Calculated properties

| Crystal | Symmetry | Theory | Lowest zone-centre optic mode frequency (negative when imaginary) [1/cm] |
|---|---|---|---|
| SnSi$_{6}$C$_{7}$ | R3m | SevenNet-0+D3(BJ) (machine-learned potential) | 76.61 |
| TiSnPb$_{2}$O$_{6}$ | Amm2 | SevenNet-l3i5 (machine-learned potential) | 42.85 |